Simulation summary

## Ni1 O4 Pb1 Rb2 (P2/m, #10)
PBEsol results
max. atomic spin moment m_s: 1.543 Bohr magnetons

## Cl1 Ho1 La2 O4 (P4/mmm, #123)
Hartree-Fock results
max. atomic spin moment m_s: 4.011 Bohr magnetons

## Ag1 Gd1 O1 Se1 (P4/nmm, #129)
DSH results
max. atomic spin moment m_s: 6.933 Bohr magnetons

## Ba2 Fe1 O6 Sc1 (Fm-3m, #225)
r2SCAN results
max. atomic spin moment m_s: 2.505 Bohr magnetons